First-principles data

Crystal  System  Theory  Remark  Energy of reaction with all species adsorbed separately [eV]
reaction ScCp3* → ScCp2* + (Cp)* on Al/Sc-terminated Al3Sc(111)  -  r2SCAN+rVV10//rev-vdW-DF2  this method puts whole depositions too far uphill  -0.83
HCOOH* + Cl* → HCOO* + HCl* on Rh(111) (6.0 Cl/nm² precoverage)  surface cell area 1.01 nm²  rev-vdW-DF2  not checked against measurements  0.42